DFT results

## cubic Y2O3 (space group Ia-3), zirconium dopant on an yttrium site complexed with an yttrium vacancy, charge -1, spin 1/2, on the Y site with 6 O at a mean 2.28 Å and the Y site with 6 O at a mean 2.28 Å, about C1 symmetry, nucleus: Y with 6 O at 2.11 to 2.40 Å, 2.4 Å from the atom with the most spin
DD-PBE0 on HSE06 geometries results
remark: this charge is never the stable one; the isotropic part lacks core polarization
isotropic ⁸⁹Y hyperfine coupling a: 5.14 MHz
axial ⁸⁹Y hyperfine coupling b (A∥ = a + 2b): -0.70 MHz